First-principles data

rev-vdW-DF2 predicts that *HCOOH → *CHOH + *O on Rh(211) predosed with chlorine to 5.6 atoms nm⁻² (supercell area of 1.07 nm²) (remark: not checked against measurements) has an energy change of the surface reaction, each species adsorbed on its own of 0.74 eV.
rev-vdW-DF2 on r2SCAN+rVV10 geometries predicts that the reaction Si-H + CH3OH → Si-OCH3 + H2 of one molecule with one Si-H bond in hydrogenated a-Si containing 10 atomic percent hydrogen (represented by H12Si108) (single Si–H bond (1.5 Å) chosen for a low TS energy, attacked Si with neighbours H at 1.50, Si at 2.32, Si at 2.36, Si at 2.37 Å, leaving H with 1 Si neighbours) (remark: the same calculation in r2SCAN+rVV10 missed its lab check on reaction energies; a learned potential made the glass; some cells of the glass have a lower form) has a reaction energy (relative to the gas-phase molecule and pristine glass, by-product in the gas phase, negative if exothermic) of -0.71 eV.